When an As dopant on a S site in cubic Zn₄SeS₃ (space group P-43m, cubic) (alloy with an ordered atomic arrangement) is calculated with r2SCAN (remark: the spin is unsure), the unpaired electron number in the q = +1 state is 2, the unpaired electron number in the q = 0 state is 1, the unpaired electron number in the q = -1 state is 0.0 and the As site-projected magnetic moment inside the PAW augmentation sphere, defect charge +1 is 0.53 Bohr magnetons. When an O atom (bonded to 2 Ga and 2 Zn; 3.82 Å from the defect) at an O vacancy holding one H (charge -1; as H on metal; the missing O was bonded to 4 Zn; nearest metals Zn at 1.7 Å, Zn at 2.0 Å, Zn at 2.3 Å, Zn at 2.7 Å and Zn at 3.3 Å) in gallium zinc oxide (amorphous, 1 Ga per 2 Zn) is calculated with HSE06 on r²SCAN geometries (remark: such values missed their lab check; a learned potential made the glass; it may ionize in a larger cell; metals trap two of the electrons, and in HSE06 such forms are almost never as stable as charge +1; includes a lasting rearrangement of the glass), the ¹⁷O quadrupole coupling constant (C_Q) is 3.15 MHz. We ran r2SCAN on an In atom (bonded to 5 O; 3.25 Å from the defect) at interstitial H (charge +1; as a hydroxyl; nearest metals Zn at 2.5 Å, In at 2.6 Å, In at 2.6 Å, In at 3.3 Å and Zn at 3.4 Å) in amorphous oxide with a metal composition of In:Ga:Zn = 4:1:1 (remark: such values missed their lab check, which had only other elements; a learned potential made the glass) and found that its nuclear quadrupole interaction constant C_Q(¹¹⁵In) is 155 MHz and its EFG tensor asymmetry is 0.31. When an H atom (neighbours Zn at 1.54 Å (which has 3 O), In at 2.31 Å (6 O); nearest O at 2.47 and 2.55 Å) at an O vacancy with one H 4.1 Å away (charge 0; as H on metal; the missing O was bonded to 2 In and 1 Zn; the metals nearest to the vacant site are In at 1.8 Å, In at 1.9 Å, Zn at 2.2 Å, Zn at 2.5 Å and In at 3.5 Å) in underdense amorphous InGaZnO₄ of density 5.24 g/cm³ is calculated with LAK on r²SCAN geometries (remark: a learned potential made the glass; this form is never the stable one in HSE06), the local s spin magnetization inside the PAW sphere is 0.002 electrons. We ran DD-PBE0 on r²SCAN geometries on an interstitial Mn atom in organosilicate glass (SiCOH) with 25% CH₂ bridges (charge state 0, averaged over the lowest-energy site in each cell) (remark: not checked against measurements; the glass is a bond-switching model) and found that its incorporation energy relative to an isolated Mn atom is -0.71 eV. When the aqueous Si-O bond cleavage of Si(OH)₃-OH by HF plus H₃PO₄ (associative mechanism, 3 additional explicit waters, preformed etchant complex at 1 mol/L) is calculated with ωB97M-V/SMD//B3LYP-D4 (remark: this method missed its lab check), the electronic energy of INT3 (adduct) relative to the separated reactants is -56.1 kJ/mol. We ran r²SCAN ΔSCF on r²SCAN+rVV10 geometries on a Si atom (in F3Si; bonded to 3 F, and to O of the surface) of reacted SiF4 (split into F3Si (on Hf and O) and F (on Hf)) on bare (001) surface of monoclinic HfO₂ (surface coverage 0.95 nm⁻²) (remark: not checked against measurements; the surface is metastable, as it has a lower form; other products may be lower) and found that its Si 2p3/2 BE shift from Si with 4 bonded F neighbors in SiF₄ vapor is -1.52 eV, its Si 2p3/2 initial-state shift vs. Si bound to 4 F in SiF₄(g) is 0.25 eV and its final-state contribution to the Si 2p3/2 core-level shift relative to Si bonded to 4 F in gas-phase SiF₄ is -1.77 eV. We ran HSE06 on r²SCAN geometries on an O atom (bonded to 2 In and 1 Ga; 3.81 Å from the defect) at an O vacancy holding two H (charge +2; as one H on metal and a hydroxyl; the missing O was bonded to 1 In and 2 Ga; nearest metals Ga at 1.8 Å, In at 2.2 Å, Ga at 2.5 Å, Ga at 3.4 Å and Ga at 3.8 Å) in amorphous oxide with a metal composition of In:Ga:Zn = 2:3:1 (remark: such values missed their lab check; a learned potential made the glass) and found that its ¹⁷O quadrupole coupling constant (C_Q) is 3.33 MHz. We ran LAK on r²SCAN geometries on a Zn atom (neighbours O at 1.89, 1.90, 2.07 and 2.12 Å; nearest metal Zn at 2.89 Å; 2.42 Å from the defect) at interstitial H (charge +1; as a hydroxyl; nearest metals Zn at 2.4 Å, Zn at 2.5 Å, In at 2.7 Å, In at 2.7 Å and Zn at 3.0 Å) in indium zinc oxide (amorphous, 1 In per 2 Zn) (remark: such values missed their lab check; a learned potential made the glass) and found that its C_Q (e²qQ/h) of ⁶⁷Zn is -30.5 MHz and its EFG tensor asymmetry is 0.39. We ran binary-encounter-Bethe (BEB) theory on G0W0 levels//ωB97X-D3(BJ) on gaseous Rh(NH2) (name: amidorhodium) (remark: not checked against measurements) and found that its total electron-impact ionization cross section at 50 eV is 11.2 Å², its total electron-impact ionization cross section at 70 eV is 11.5 Å², its total electron-impact ionization cross section at 100 eV is 11.1 Å², its total electron-impact ionization cross section at 200 eV is 8.94 Å², its total electron-impact ionization cross section at 500 eV is 5.34 Å² and its total electron-impact ionization cross section at 1000 eV is 3.26 Å². We ran r2SCAN on a Ga atom (bonded to 6 O; 3.95 Å from the defect) at interstitial H (charge -1; as H on metal; nearest metals Ga at 1.5 Å, In at 2.3 Å, Ga at 2.3 Å, Ga at 3.5 Å and Ga at 3.5 Å) in indium gallium oxide (amorphous, 1 In per 5 Ga) (remark: such values missed their lab check; a learned potential made the glass; usually not the lowest form at this charge; includes a lasting rearrangement of the glass) and found that its C_Q (e²qQ/h) of ⁷¹Ga is 8.1 MHz and its EFG tensor asymmetry is 0.43. When one Kr atom in La₂Si₂O₇ in non-crystalline form (at the migration bottleneck of one glass model, centred 1.98 Å from the nearest atom before gas insertion, tightest contact 2.78 Å from guest Kr to host O) is calculated with r²SCAN+rVV10 (remark: not checked against measurements; a learned potential made the glass; bonds of the glass change; the gas only turns or shifts at the saddle; a lower path may be missing), the activation energy for permeation, from the gas phase to the top of the easiest path through the glass is 3.37 eV and the ΔZPE (permeation barrier) is 0.02 eV. When bulk ZnSe (F-43m) in which 1.56% of the zinc sites are occupied by aluminum (impurity density 3.4×10²⁰ cm⁻³) (neutral dopants in a periodic supercell, undoped r2SCAN lattice parameters, without SOC) is calculated with LAK on r²SCAN geometries (remark: not checked against measurements), the energy shift of the top of the valence band on doping, with the cores of the host atoms lined up is -0.025 eV, the Bloch spectral weight of the VB edge is 97 %, the Al character at the top of the valence band is 0.0 %, the CBM shift upon doping, with host-core alignment is -0.036 eV, the unfolded spectral weight of the conduction band minimum is 99 % and the aluminum character of the conduction band edge is 1.2 %. We ran r²SCAN+rVV10 on the band of the bend of SiH bonded to three Si (8 modes per cell) at the reacting site after the step GeCl4(g) → GeCl3* + Cl* (at two bonded surface atoms (bare Si and bare Si)) on otherwise H-terminated Si(110) (cell covering 1.3 square nanometres) (remark: the product may have lower forms) and found that its intensity-weighted centroid of the harmonic frequencies is 631 cm-1 and its harmonic frequency of the deuterated isotopologue (D replacing H) is 473 cm-1. We ran harmonic transition-state theory on r²SCAN+rVV10//rev-vdW-DF2 on Ir(COD)(Cp)(ads) → Ir(cyclo[CCH₂CH₂CHCHCH₂CH₂CH])(Cp)(ads) + H(ads) on Ir(100) (cod: 1,5-cyclooctadiene) (remark: the same calculation in rev-vdW-DF2 missed its lab check on barriers; an adsorbate's ring lies on the surface, and has nearly left its metal) and found that its log10 of the reverse rate constant in s⁻¹ at 300 °C, per site at unit coverages is -24.5. We ran rev-vdW-DF2 on an ordered monolayer of the phosphonic acid C6H6F9O3P (R-PO(OH)2 → RPO3H* + ½ H2, R = 1H,1H,2H,2H-perfluorohexyl) on bare (100)-oriented copper surface (surface density 2.63 molecules per nm², 1 in each cell) and found that its number of gauche dihedrals in the tail chains is 0 per cell, its mean count of surface attachment bonds is 4 per molecule and its average length of the bonds between the molecule's oxygen and surface copper is 2.15 angstrom. When a recoiling Al atom in Al2O3 (corundum structure, bonded to 6 O, 190-atom cell at 0 K, kicked about 3° off [000-1], 61° from pointing at a bonded neighbour, on a line that passes 0.2 Å from the Al atom 3.8 Å ahead) is calculated with r²SCAN molecular dynamics (remark: this method missed its lab check in oxides; from the kinematics of one head-on collision with a free atom), the E_min of Xe ions to transfer Ed (any surviving defect) is 26.5 eV and the minimum incident electron energy to transfer the threshold displacement energy (any surviving defect) is 160 keV. When a complex of a Mn dopant on a Ga site and a Ge dopant on a Ga site in wurtzite gallium(III) nitride (space group P6₃mc, hexagonal) (charge 0, spin 5/2, about C1 symmetry, nucleus: Ga with 4 N at 1.91 to 1.96 Å, 3.18 Å from the atom with the most spin, the lower in isotropic coupling's size of 2 such) is calculated with HSE06, the ⁶⁹Ga quadrupolar coupling constant CQ is -9.31 MHz, the asymmetry parameter of the electric-field-gradient (EFG) tensor is 0.32, the Voronoi atomic spin population ρ is 0.007 electrons, the integrated s spin density inside the atomic PAW sphere is 0.002 electrons, the spin-up minus spin-down p occupation in the atom's PAW sphere is 0.002 electrons and the d contribution to the site's PAW-sphere spin magnetisation is 0.002 electrons. We ran r²SCAN+rVV10 on the etch step *InCl + HCl(g) → *InCl-Cl + H (on 1 P), where Cl is shared with In (HCl splitting its H-Cl bond; once the site has reacted with 1 HCl) on clean (110) surface of InP (simulation cell with a 1.47 nm² cross-section parallel to the surface) (remark: not checked against measurements) and found that its energy of adsorption before the reaction step (negative if bound) is -0.81 eV. When diffusion of interstitial O in sphalerite zinc telluride (path: the lowest for long-range travel, charge -2) is calculated with PBEsol (remark: not checked against measurements), the barrier height for migration is 1.57 eV, the activation volume for migration (positive when the barrier increases with pressure) is -12.2 Å³, the lowest slope of migration energy vs. tensile biaxial strain in the (001) plane among hop orientations is 20 meV/%, the strain derivative of the migration barrier for biaxial strain in the (001) plane (tensile positive), maximum over orientations is 61 meV/%, the minimum strain derivative of the migration barrier over orientations, uniaxial stress along [110] (tensile strain positive) is -44 meV/% and the maximum strain derivative of the migration barrier over orientations, uniaxial stress along [110] (tensile strain positive) is 64 meV/%. We ran ωB97M-V/C-PCM//B3LYP-D4 on the cleavage of the Mo–O bond by aqueous HF₂⁻ in the MoO₂(OH)-OMoO₂OH cluster model of MoO₃ (no extra explicit H2O, [etchant] = 1 M, pathway where the new group coordinates to the metal first) (remark: this method missed its lab check; another path, with a much lower barrier, may be taken instead; the metal has fewer neighbors than in many solids, so may react far more easily than its film; the metal may hold too few waters; with so few waters the barrier may be far off; ωB97M-V's barriers on metals are below measured ones; forms with a further bridge, which can be much lower, were left out) and found that its Δ‡G at 25 °C (greatest increase from the reactants or any preceding local minimum) is 2.8 kJ/mol and its log10 of the Eyring rate constant per bond (s⁻¹) at 25 °C and 1 M etchant is 12.3. When the ligand transfer F* + GaCl3 → Cl* + GaFCl2, which hands Cl to a top Hf atom (originally bonded to 6 F) on HfF₄ (100) (simulation cell with a 1.52 nm² cross-section parallel to the surface) is calculated with HSE06-D3(BJ)//r²SCAN+rVV10 (remark: r2SCAN+rVV10 missed its lab check on barriers; a higher saddle may lie on the way), the reaction barrier with respect to the adsorbed reactant is 0.49 eV, the ETS relative to the separated reactants is -0.77 eV, the reverse activation barrier relative to the adsorbed products is 0.12 eV and the maximum energy climb along the path through desorption, from any state to a later one is 1.83 eV. When a Ga atom (bonded to 4 O; 3.88 Å from the defect) at an O vacancy (charge 0; the missing O was bonded to 1 In and 2 Ga; nearest metals Ga at 1.2 Å, In at 2.2 Å, Ga at 2.6 Å, Ga at 2.8 Å and Ga at 3.5 Å) in indium gallium oxide (amorphous, 1 In per 2 Ga) is calculated with r2SCAN (remark: not checked against measurements; a learned potential made the glass; with the core hole its sign may differ), the initial-state Ga 1s core-level shift (CLS) from the mean Ga binding energy in the defect-free film is 0.02 eV and the Ga 1s BE shift (initial state only, same atom, defective minus pristine) is 0.08 eV. When an O atom (bonded to 3 In; 3.40 Å from the defect) at an O vacancy (charge +2; the missing O was bonded to 3 In; nearest metals In at 2.0 Å, In at 2.1 Å, In at 2.2 Å, In at 3.4 Å and In at 3.6 Å) in am-In₂O₃ is calculated with HSE06 on r²SCAN geometries (remark: such values missed their lab check; a learned potential made the glass), the ¹⁷O quadrupole coupling constant (C_Q) is 4.82 MHz. When an O atom (bonded to 3 Al at 1.73 to 1.86 Å; 2.7 Å from the defect's centre; 4.4 Å into the amorphous Al2O3 from the interface) at an O vacancy with added H (charge +3; 2.6 Å into the amorphous Al2O3 from the interface) in a stack of amorphous InGaZn₄O₇ with an amorphous Al₂O₃ overlayer is calculated with HSE06 ΔSCF (remark: atoms' shifts narrowly missed their lab check; one small model of the interface; includes a wider rearrangement of the stack; atoms move off their sites; the passivant doesn't stay bonded at the defect), the O 1s core-level shift relative to the same atom in the defect-free structure is 1.55 eV. When a zero-bias junction of FE ZrO₂(001) (Pca2_1) with Ti-terminated TiN(111) on both sides (8 cation planes thick, rock-salt TiN strained to fit the film, abrupt single-domain model, polarization counted from cubic fluorite, with 1/2 F added for each outermost cation at its top interface, polarized toward the top interface, planes counted from the interface that the polarization points away from) is calculated with r²SCAN+rVV10 (remark: not checked against measurements), the DOS at the Fermi level in cation layer 1 is 0.24 per eV per cation, the DOS at the Fermi level in cation layer 2 is 0.016 per eV per cation, the DOS at the Fermi level in cation layer 3 is 0.0019 per eV per cation, the DOS at the Fermi level in cation layer 4 is 0.00022 per eV per cation, the DOS at the Fermi level in cation layer 5 is 0.00021 per eV per cation and the DOS at the Fermi level in cation layer 6 is 0.0023 per eV per cation. When tetragonal (P42/nmc) HfO2 with N on 3.12% of the anion sites and compensating vacancies on 1.56% of the O sites (clamped to the polar phase's (111) plane at +2% biaxial strain, in its own lowest orientation, Hf32O61N2 cell) is calculated with HSE06 on r²SCAN+rVV10 geometries (remark: not checked against measurements; the tetragonal cell is distorted, and is tetragonal only on average), the highest occupied energy level vs. that of the ferroelectric Pca2_1 film, aligned on the anions is 0.07 eV and the CBM relative to the polar Pca21 film's CBM, anion-aligned is 0.76 eV. We ran rev-vdW-DF2 on SiF₄(a) → SiF₃(a) + F(a) on Si-terminated TaSi₂(10-12) predosed to a coverage of 3.9 Cl atoms/nm² (1.53 nm² of surface per periodic cell) (remark: this method missed its lab check on clean surfaces' barriers) and found that its ETS − EIS, with the adsorbed reactant as initial state is 0.55 eV, its reverse barrier height, Eb,rev, from products at infinite separation on the surface is 0.95 eV, its apparent activation energy relative to the gas-phase reactant is 0.28 eV and its ΔΔE_TS (covered − clean, each vs. gas phase) is -0.14 eV. When a C atom (in C5HF4O2; bonded to 2 F and C; one of 2 alike) of reacted hexafluoroacetylacetone (enol) (split into C5HF4O2 (on Ti), 2 × F (on Ti) and H (on Ti)) on bare (0001)-oriented titanium surface (surface coverage 0.84 nm⁻²) is calculated with r²SCAN ΔSCF on r²SCAN+rVV10 geometries (remark: its lab check passed, but had no case like this; other products may be lower), the C 1s binding energy (referenced to the Fermi level, calibrated to one measured line) is 288.40 eV. We ran LDA on P42/nmc tetragonal Hf₀.₇₅Zr₀.₂₅O₂, Sc on 12.5% of cation sites, compensating O vacancies on 3.12% of O sites (stress-free, Hf₂₁Zr₇Sc₄O₆₂ SQS supercell, one configuration) (remark: not checked against measurements) and found that its average ion-clamped dielectric constant ε∞ is 5.26. When a Ga atom (bonded to 5 O; 3.78 Å from the defect) at an O vacancy (charge 0; the missing O was bonded to 3 Ga; nearest metals Ga at 1.5 Å, Ga at 1.6 Å, Ga at 2.1 Å, Ga at 3.2 Å and Ga at 3.4 Å) in am-Ga₂O₃ is calculated with HSE06 on r²SCAN geometries (remark: such values missed their lab check; a learned potential made the glass; the sign means little, as η is near 1), the C_Q (e²qQ/h) of ⁷¹Ga is -10.0 MHz. When a complex of a Si dopant on a Hf site and a Sc dopant on a Hf site in hafnium zirconate (HfZrO₄) (space group Pc, monoclinic) (polar orthorhombic phase, Hf and Zr in alternate (001) planes, charge -1, C1 symmetry, local vibrational mode: the 2nd highest of 3, mainly a stretch of O-Si) is calculated with r2SCAN (remark: the structure may be metastable in r2SCAN), the fraction of the mode's kinetic energy on one O atom 1.65 Å from the defect Si atom is 0.59, the mode kinetic energy fraction on the defect Si is 0.23 and the fraction of the mode's kinetic energy on one O atom 1.67 Å from the defect Si atom is 0.08.